Simulation summary

formula  symmetry  functional  electronic density of states near the Fermi level (within about 0.4 eV) [states/eV per atom]  largest on-site spin moment [Bohr magnetons]
CrGa  I-4m2  r²SCAN  0.511  3.291